Simulation summary

With AM05, we obtain for NiZrP2 in P4/nmm an electronic density of states near the Fermi level (within about 0.2 eV) of 0.426 states/eV per atom.

Calculations on a (11-20) slab of MgCdS2 in No. 160 (slab thickness = 4.1 Å) with LDA (remark: doubtful: it includes the strain energy of another functional's geometry) yield an E_surf of 0.55 J m-2.

With PBE, we obtain for an atomically thin sheet of PbCdTe2 a lattice parameter a of 4.585 angstrom and a thickness between the outermost atoms of 5.525 angstrom.

Calculations on Cd4ZnS3Se2 in No. 44 with LDA yield an atomic volume of 24.3 Å^3/atom.

Calculations on a (001) slab of ScHf4N5 in No. 87 (slab thickness = 9.0 Å) with WC yield a calculated band-gap energy of 0.00 eV.

With rSCAN, we obtain for a neutral missing germanium atom (site 4 of 5) in GeC in No. 160 (supercell size: 30 atoms) (remark: doubtful: the moment doesn't fit the electron count, so bands are partly filled on this k-mesh) a total magnetization of the cell of 3.758 Bohr magnetons and a largest atomic spin magnetic moment of 0.483 Bohr magnetons.

Calculations on a (11-20) slab of InAlSb2 in No. 156 (slab thickness = 11.2 Å) with HSE06@PBE yield a calculated band-gap energy of 1.33 eV.

Calculations on the (11-20) surface of rhombohedral BiAlO3 in R3c (8.1 Å film) with PBEsol (remark: doubtful: it includes the strain energy of another functional's geometry) yield an E_surf of 1.57 J m-2.

With PBE, we obtain for a (10-10) slab of WZ InAs (slab thickness = 14.9 Å) a CBM depth below vacuum of 4.41 eV. Experiment gives InAs (zincblende, F-43m) an electron affinity of 4.92 eV (298 K).

With HSE06, we obtain for a (100) slab of tapiolite FeTa2O6 (slab thickness = 7.2 Å) a largest atomic spin magnetic moment of 3.700 Bohr magnetons.

With PBE, we obtain for CoAgAl in No. 156 a B_0 of 114 GPa.

Calculations on the (110) surface of rock-salt AgCl in Fm-3m (9.6 Å film) with r²SCAN+rVV10 (remark: doubtful: it includes the strain energy of another functional's geometry) yield an E_surf of 0.56 J m-2.